Si0.5Ge0.5(100)-2×1 passivated with one chlorine atom per dimer atom, recoil ejection of SiCl from the surface, 8.721 eV recoil along the outward surface normal applied to SiCl as a unit, 2 Si-Si and 1 Si-Ge surface bonds, Si 2.10 Å beneath the topmost atom, 1.22 nm² supercell, T = 0 K, single MD trajectory / r2SCAN molecular dynamics / greatest force pulling the SiCl back: 4.53 eV/Å / rise of the SiCl at the greatest force: 1.16 Å / angle of its flight from the normal (as the SiCl comes clear): 20 degrees / kinetic energy of its lateral motion (as the SiCl comes clear): 0.09 eV / kinetic energy of its rotation and vibration (as the SiCl comes clear): 0.58 eV / kinetic energy of the slab (as the SiCl comes clear): 0.97 eV